With B2GP-PLYP-D3(BJ)//ωB97X-D3(BJ), we obtain for the gas-phase dissociative electron attachment e⁻ + InH(OMe)2 → In(OMe)2⁻ + H (remark: not checked against measurements) a thermochemical threshold energy at 0 K of 0.21 eV. Calculations on the attack of HF$_2$⁻, accompanied by NH$_4$⁺, that cleaves the Ge–Si bond of Ge(SiH$_3$)(OH)$_2$-SiH$_3$ (a molecular model of SiGe) in water (3 further explicit waters, etchant at 1 mol/L, its parts already together, associative path) with ωB97M-V/SMD//B3LYP-D4 (remark: this method missed its lab check; the change with temperature is unreliable; ωB97M-V's barriers for Ge and SiGe are far above those from measured etch rates) yield a Gibbs energy barrier at 80 °C (largest rise from the reactants or any minimum reached first) of 145.6 kJ/mol and a log10 of the Eyring rate per bond in s⁻¹ (80 °C, 1 mol/L of preassociated etchant) of -8.7. Calculations on the reaction MoO2Cl2 → MoOCl2* + O* on bare NiAl(110) (0.92 nm² cell) with r2SCAN+rVV10 (remark: this method missed its lab check on barriers; other bonds change too) yield a transition-state energy (relative to the separated reactants) of -2.08 eV. Calculations on La-substituted GaN in the zinc blende structure, with a La cation site fraction of 8.33% (stress-free, one quasi-random Ga44La4N48 cell) with HSE06 on r2SCAN+rVV10 geometries (remark: not checked against measurements; sensitive to the k-mesh or electronic state) yield an energy relative to the wurtzite phase of 23.9 meV per formula unit. Calculations on Ru(acac)3 on Ru(10-11) (acac: acetylacetonate) with RPBE//rev-vdW-DF2 (remark: the same calculation in rev-vdW-DF2 missed its lab check; close to its periodic image, so may depend on the cell's size) yield an adsorption energy (negative if bound) of -0.76 eV and a formation energy (against Ru(s), CH4(g), H2O(g) and H2(g)) of 19.21 eV. Calculations on the etch step *Al + *NH2 + HCl(g) → *Al-Cl + NH3(g) (HCl turning NH2 into NH3) on AlN(0001) face with θ_NH$_2$ = 3/4 and θ_NH$_3$ = 1/4 on the topmost Al sites (1.00 nm² cell) with rev-vdW-DF2//r2SCAN+rVV10 (remark: not checked against measurements; a better way to the gas may need less; other bonds change too; the polar slab has an unscreened field) yield a desorption energy of the gaseous product of 1.93 eV. With r2SCAN meta-GGA, we obtain for Ge at the Si position in sinoite (disilicon dinitride oxide) a Bader charge of the Ge atom (defect charge 0) of 2.31 e and a Bader charge of the Ge atom (defect charge -2) of 1.30 e. Calculations on gaseous ZrHF3⁻ (doublet, anion of: trifluorohydridozirconium) with ωB97X-D3(BJ) yield a Zr-H distance of 1.933 Å, a Zr-F distance (center to ligand) of 1.994 Å, a smallest F-Zr-F angle of 100 degrees, a largest F-Zr-F angle of 142 degrees, a smallest F-Zr-H angle of 94 degrees and a largest F-Zr-H angle of 133 degrees. Calculations on an O atom (bonded to 2 In, 1 Ga and 1 Zn; 3.38 Å from the defect) at interstitial H (charge -1; as a hydroxyl; nearest metals Zn at 2.5 Å, Ga at 2.5 Å, Ga at 2.6 Å, Ga at 2.8 Å and Ga at 3.2 Å) in amorphous InGaZnO_x (In/Ga/Zn molar ratio 2/3/1) with r2SCAN meta-GGA (remark: not checked against measurements; a learned potential made the glass; metals trap two of the electrons, and in HSE06 such forms are almost never as stable as charge +1; without the cell's charged background, about 0.2 eV higher per unit of positive charge; with the core hole its sign may differ) yield an initial-state O 1s binding-energy shift (relative to its element's mean in the defect-free film) of 0.17 eV and an initial-state O 1s binding-energy shift (relative to the same atom without the defect) of 0.12 eV. Calculations on the transition state of the gas-phase silylation RhCl(PF3)2 + Si2H6 → Rh(SiH3)(PF3)2 + SiH3Cl (singlet path, step 1 of 2) with ωB97X-D3(BJ) yield a Si-Cl distance (bond that the reaction forms) of 3.25 Å and a Si-Cl Mayer bond order (bond that the reaction forms) of 0.02. With transition-state theory on r2SCAN+rVV10, we obtain for the reaction [C5H14NSi]* + MoO2Cl2 → Cl* + [C5H14NSi]MoO2Cl* at a full inhibitor layer of (dimethylamino)trimethylsilane (bound by SiMe3(NMe2) → SiC5H14N* + ½ H2; 2.0 per nm²), less one molecule per cell, on clean Co(0001) surface (1.47 nm² cell, gas at 10 Pa) (remark: not checked against measurements; other bonds change too; the product can fall back, so it assumes a further step that takes 1 s; with estimated vibrations) a log10 of the net rate per site in s⁻¹, ignoring competing reactions (250 °C) of -0.4, a log10 of the net rate per site in s⁻¹, ignoring competing reactions (400 °C) of -0.3 and a log10 of the net rate per site in s⁻¹, ignoring competing reactions (550 °C) of -0.3. Calculations on H_O in a stack of (001)-oriented m-HfO$_2$ between (001)-oriented TaC electrodes (1.9 Å from the electrode's outer plane at interface 1, at a site bonded to 2 Hf + 1 Ta, 7.5×10¹³ per cm²) with LAK (remark: one site in one model; includes another atom's leaving its site; includes a wider rearrangement of the stack; not checked against measurements) yield a formation energy at the electrode's Fermi level (against H2 molecules and O2 molecules) of 4.40 eV. Calculations on a substrate-free Hf$_{0.5}$Zr$_{0.5}$O$_2$ film with a thickness of 8 cation layers, cut parallel to the (011) plane of the polar Pca21 crystal (polar axis c, Hf and Zr in alternate planes, with 1 H2O taken up on each face and 1 × (H⁺ taken off on the positive face and H⁺ added on the negative face) per 37 Å² cell) with r2SCAN+rVV10 (remark: not checked against measurements) yield a spacing between cation layers 1 and 2 (counted from the polarization's positive face) of 1.386 Å, a spacing between cation layers 2 and 3 (counted from the polarization's positive face) of 1.979 Å, a spacing between cation layers 3 and 4 (counted from the polarization's positive face) of 1.723 Å, a spacing between cation layers 4 and 5 (counted from the polarization's positive face) of 1.835 Å, a spacing between cation layers 5 and 6 (counted from the polarization's positive face) of 1.743 Å and a spacing between cation layers 6 and 7 (counted from the polarization's positive face) of 1.856 Å. With HSE06 on r2SCAN geometries, we obtain for an O atom (bonded to 2 Ga and 2 Zn; 3.27 Å from the defect) at an O vacancy holding one H (charge -1; as H on metal; the missing O was bonded to 2 Ga and 1 Zn; nearest metals Zn at 1.2 Å, Ga at 1.8 Å, Ga at 2.2 Å, Zn at 3.1 Å and Zn at 3.6 Å) in amorphous InGaZnO_x (In/Ga/Zn molar ratio 1/3/2) (remark: such values missed their lab check; a learned potential made the glass; metals trap two of the electrons, and in HSE06 such forms are almost never as stable as charge +1; includes a lasting rearrangement of the glass) a quadrupole coupling C_Q of ¹⁷O of 2.40 MHz. Calculations on vacancy-trapped carbon in palladium (Fm-3m) with r2SCAN meta-GGA (remark: not checked against measurements; run without spin, though r2SCAN would give the crystal moments; a site further from the vacancy may bind it more) yield a log10 of the vacancies per host atom needed to trap half of the C (100 °C) of -1.3, a log10 of the vacancies per host atom needed to trap half of the C (400 °C) of -1.0 and a log10 of the vacancies per host atom needed to trap half of the C (800 °C) of -0.9. Calculations on an O atom (neighbours Ga at 1.88 Å (which has 4 O), Zn at 1.91 Å (5 O), In at 2.06 Å (5 O); 2.45 Å from the defect) at an O vacancy holding one H (charge -1; as H on metal; the missing O was bonded to 1 In, 1 Ga and 2 Zn; nearest metals Zn at 1.9 Å, Ga at 1.9 Å, In at 2.3 Å, Zn at 2.4 Å and Ga at 3.5 Å) in low-density a-InGaZnO$_4$ model with ρ = 5.53 g·cm⁻³ with r2SCAN meta-GGA (remark: such values missed their lab check; a learned potential made the glass; it may ionize in a larger cell; metals trap two of the electrons, and in HSE06 such forms are almost never as stable as charge +1) yield a quadrupole coupling C_Q of ¹⁷O of 5.98 MHz and a field-gradient asymmetry η of 0.18.